DFT results

According to PBE0-D3(BJ), gaseous InBr3(OMe2) has a shortest In-Br bond in the coordination sphere of the central atom of 2.461 Å, a longest indium-bromine distance from centre to ligand of 2.471 Å, a central-atom-to-ligand In-O distance of 2.276 Å, a q(In) of the central atom, IAO of 0.81 e and a q_Bader(In), central atom of 1.52 e.
According to ωB97X-D3(BJ), gaseous InBr3(PMe3)⁺ (doublet, in loosely held pieces, cation of: tribromo(trimethylphosphine)indium) has a shortest In–Br distance of 2.382 Å and an In-P internuclear distance of 4.130 Å.
At the ωB97X-D3(BJ) level, gaseous InBr3(CO)⁻ (doublet, in loosely held pieces, anion of: tribromo(carbonyl)indium) shows a shortest In–Br distance of 2.570 Å and an In-C internuclear distance of 3.782 Å.
According to ωB97X-D3(BJ), gaseous InBr3(py)⁺ (doublet, cation of: tribromo(pyridine)indium) has a shortest central atom–ligand distance d(In–Br) of 2.389 Å, a center-to-ligand d_max(In–Br) of 2.535 Å, an In-N internuclear distance of 2.161 Å, a θ_min(Br–In–Br) of 70 °, a max. bond angle Br-In-Br of 129 ° and a narrowest Br–In–N angle of 105 °.